Calculated properties

crystal  system  functional  remark  initial-state O 1s core-level shift (CLS) from the mean O binding energy in the defect-free film [eV]  initial-state O 1s core-level shift (CLS) from the same atom's binding energy in the pristine structure [eV]
amorphous InGaZnO4 cooled from the melt at 3 K/ps  O atom (neighbours Ga at 1.82 Å (which has 4 O), In at 2.02 Å (4 O), Zn at 2.02 Å (5 O); 2.89 Å from the defect) at interstitial H (charge -1; as H on metal; nearest metals Zn at 1.6 Å, In at 1.8 Å, In at 3.4 Å, In at 3.4 Å and Zn at 3.4 Å)  DFT (r2SCAN)  not checked against measurements; a learned potential made the glass; usually not the lowest form at this charge; includes a lasting rearrangement of the glass; without the cell's charged background, about 0.2 eV higher per unit of positive charge; with the core hole its sign may differ  -0.61  -0.63